Formula  Space group  System  Functional  Computed VBM–CBM gap [eV]  experiment
VW2MoS8  P3m1  at 2 GPa  DFT-PBE  0.00  -
Tl₂ClBr  R3̄m  -  HSE06@PBE  2.64  -
eta2-AlCu  C2/m  -2.4% biaxial strain in the (001) plane  DFT (LDA)  0.00  unstrained AlCu (C2/m): band gap = 0 eV (metallic, no gap)
NbTi3C2Si2  Pmm2  +1% biaxial strain in the (010) plane  DFT-PBEsol  0.00  -
CdZnS2  P-4m2  +1% biaxial strain in the (110) plane  GW (G0W0@PBE)  2.12  -
W3ReSe2Te6  Pm  -  optB88-vdW  0.00  -
Mg₃Zn₂O₅  R3̄m  -  DFT (LDA)  2.39  -
TaNb₄N₅  P6̄m2  under biaxial strain of +1.2% in the (112̄0) plane  DFT-PBE  0.00  -